4H-SiC (P63mc), started as P63mc | LDA | calculated energy gap: 2.17 eV [experimental value: band gap 3.26 eV (4H, 300 K)]
trigonal Cu2InScO4 (P-3m1, No. 164) | PBE+U+D3(BJ) | calculated energy gap: 1.59 eV
WS2, 2D slab | PBE | calculated energy gap: 1.83 eV
rhombohedral CrTaC2 (R-3m, No. 166) | PBE | calculated energy gap: 0.00 eV